Computed values

| crystal | space group | case | theory | remark | result | experiment |
|---|---|---|---|---|---|---|
| Y2TaNbO8 | P-1 | - | GGA-PBE | - | volumetric mass density 6.006 g/cm3; average nearest-neighbor distance 2.024 Å; lattice parameter a 4.996 Å; b lattice parameter 5.823 Å; lattice parameter c 5.887 Å; average nearest-neighbor distance around Nb (CN = 6) 2.013 Å | - |
| rocksalt PbSe | Fm-3m | (110)-oriented surface, 17.5 Å thick film | PET-MAD-S 1.6 (machine-learned potential) | - | γ_surf 0.3 J m-2 | - |
| ZnCuSn6O8 | I4mm | - | MACE-MPA-0 (machine-learned potential) | doubtful: it includes the strain energy of another functional's geometry | E_form -1.3 eV/atom | - |
| LuNbO4 | P21 | (001)-oriented surface, 5.3 Å thick film | GGA-PBEsol | doubtful: it includes the strain energy of another functional's geometry | γ_surf 1.9 J m-2 | - |
| stishovite (SiO2) | P42/mnm | (001) surface, 8.1 Å film | MACE-MPA-0+D3(BJ) (machine-learned potential) | - | γ_surf 3.0 J m-2 | SiO2 (amorphous): mean surface energy 0.27 J/m² (surface enthalpy) |
| ScTiN2 | Pmmn | (010)-oriented surface, 4.4 Å thick film | LDA | - | calculated Eg 0.0 eV | - |
| GeSb2S2Te2 | R3m | sheet, 1 layer | rev-vdW-DF2 | doubtful | ionization potential 6.4 eV | - |
| ordered Cd0.2Mg0.6Zn0.2O | Cm | - | PBE+D4 | doubtful: it includes the strain energy of another functional's geometry | enthalpy of mixing ΔH_mix from the Cm end members CdZn4O5 and CdMg4O5 -14.35 meV atom⁻¹ | - |
| β-Ge3N4 | - | (0001)-oriented surface, 7.8 Å thick film | HSE06@PBE | - | ionization potential 6.8 eV | - |
| wurtzite AlAs | P63mc | (10-10)-oriented surface, 17.4 Å thick film | PET-OMat-S (machine-learned potential) | - | γ_surf 0.6 J m-2 | - |
| ordered In0.75Ga0.25Se0.75S0.25 | Cm | 2D slab, 1 layer thick | r²SCAN+D3(BJ) | doubtful | ionization potential 6.2 eV | - |
| Al4SbAs3 | P-43m | - | PBE+D3(BJ) | - | Hill shear modulus 37.64 GPa; aggregate Young's modulus Y (VRH) 95.32 GPa; frequency of the highest optical mode at Γ in the computed cell 392.3 cm^-1; enthalpy of mixing ΔH_mix from the F-43m end members AlAs and AlSb 26.83 meV atom⁻¹; ν (Hill average) 0.266; empirically predicted hardness HV 5.683 GPa | - |
| GeSi2 | P3m1 | - | GGA-PBEsol | - | V/N 21 Å³/atom | - |
| AlTaO4 | C2/c | (010)-oriented surface, 5.0 Å thick film | GGA-PBEsol | - | calculated Eg 3.1 eV | - |
| ordered Sn0.5Si0.5O2 | I41/amd | (110)-oriented surface, 7.0 Å thick film | HSE06@PBE | - | calculated Eg 3.3 eV | - |
| ordered Hf0.75Ti0.25O2 | Immm | - | MACE-MPA-0+D3(BJ) (machine-learned potential) | - | E_form -3.6 eV/atom | - |
| W2MoS6 | Cm | sheet, 2 layers | PBE+D3(BJ) | doubtful | ionization potential 5.3 eV | - |
| ordered ZnS0.5Se0.5 | P3m1 | (11-20)-oriented surface, 7.8 Å thick film | GGA-PBEsol | - | calculated Eg 2.4 eV | - |
| WGeSi | Cmcm | (010) surface, 4.0 Å film | GGA-PBE | - | density of states within about 0.2 eV of the Fermi energy 0.424 states/eV per atom | - |
| Ga2NAs | P3m1 | (11-20)-oriented surface, 3.6 Å thick film | RPBE | - | ionization potential 5.2 eV | - |
| B4PN3 | Pm-3m | - | r²SCAN | doubtful | density of states within about 0.4 eV of the Fermi energy 0.261 states/eV per atom | - |
| CsCuO2 | Cmcm | Zn-for-Cu substitution, 12.5% Zn-doped | B3LYP | - | calculated gap between the highest occupied and lowest unoccupied levels 2.296 eV; total magnetic moment per cell 1 Bohr magnetons; maximum site-projected spin moment 0.225 Bohr magnetons | - |
| CdI2-type HfS2 | - | 2D slab, 1 layer thick | GGA-PBE | - | ionization potential 6.4 eV | - |
| Hg2SSe | P3m1 | Cl substituting for Se (site 2 of 3), 1 in 9 | GGA-PBE | - | calculated gap between the highest occupied and lowest unoccupied levels 0.000 eV | - |
| AgCrTe2 | R3m | (11-20)-oriented surface, 8.2 Å thick film | LDA | - | magnetization M 0.8 μ_B/atom | - |
| HInO2 | Pmn21 | (100)-oriented surface, 6.7 Å thick film | r²SCAN | - | ionization potential 6.9 eV | - |
| ordered SnS0.4Se0.6 | C2/m | - | LDA | - | calculated gap between the highest occupied and lowest unoccupied levels 0.048 eV | - |
| Ge3SSeTe | P3m1 | (11-20) surface, 9.9 Å film | GGA-PBE | - | ionization potential 4.7 eV | - |
| Cu3Sn | P63/mmc | (0001) surface, 4.3 Å film | MACE-MPA-0 (machine-learned potential) | - | γ_surf 0.8 J m-2 | - |
| TiGaAl | I41md | neutral Al vacancy (next to 2 Al, 4 Ga and 6 Ti), 24-atom cell, from the pure elements | optB88-vdW | doubtful: it includes the strain energy of another functional's geometry | energy of formation 1.6 eV | - |
| TiMoCo2Si2 | Pmc21 | (010)-oriented surface, 6.9 Å thick film | GGA-PBEsol | - | work function 4.1 eV | - |
| ordered NiPS1.5Te1.5 | Cm | 2D slab, 1 layer thick | LDA | - | calculated Eg 0.0 eV | - |